| formula | symmetry | system | functional | remark | result |
|---|---|---|---|---|---|
| MoNi7 | P-6m2 | -1% biaxial strain in the (0001) plane | HSE12s | - | electronic DOS in a window of about ±0.2 eV centered on the Fermi energy 0.590 states/eV per atom; strain energy per atom 2.912 meV per atom; mean biaxial stress (tension positive) -4.487 GPa |
| Ba6AlSnSb | P-6 | - | PET-OMat-S (machine-learned potential) | - | formation energy -0.51 eV atom⁻¹ |
| monoclinic K2Ge2F4ICl | Pm | - | GGA-PBEsol | - | theoretical minimum direct energy gap 2.605 eV |
| tetragonal Ca2Au4GaGe3 | P-4m2 | +1% [001] uniaxial strain, lateral dimensions fixed | r²SCAN | - | electronic DOS in a window of about ±0.2 eV centered on the Fermi energy 0.392 states/eV per atom |
| orthorhombic TaTi2 | Cmmm | - | SevenNet-l3i5 (machine-learned potential) | doubtful: it relaxed to a cell whose proportions differ from the given one's by over 8% | formation energy 0.05 eV atom⁻¹ |
| rhombohedral ZnIn4Sb4S | R3m | - | HSE | - | theoretical minimum direct energy gap 0.242 eV |
| cubic Ag3PSe4 | P-43m | in the Ag3PS4 lattice | TASK | - | electronic DOS in a window of about ±0.2 eV centered on the Fermi energy 0.044 states/eV per atom |
| Sc2CoAs | Amm2 | +2.4% biaxial strain in the (010) plane | r²SCAN | - | cell volume per atom 17.7 A^3/atom |
| CaCuO2 | P4/mmm | - | WC | - | cell volume per atom 11.5 A^3/atom |
| tetragonal Al4MnPd5 | P4/mmm | - | r²SCAN | not the ground state | incompressibility 159 GPa |
| tetragonal In2CS | I-42d | uniaxially strained by +3% along [110] | GLLB-SC | - | theoretical minimum direct energy gap 1.183 eV |
| monoclinic Na2AuGaF6 | C2/m | under biaxial strain of -1% in the (100) plane | r²SCAN | doubtful | hole conductivity effective mass (directional harmonic mean) 4.836 m_0 |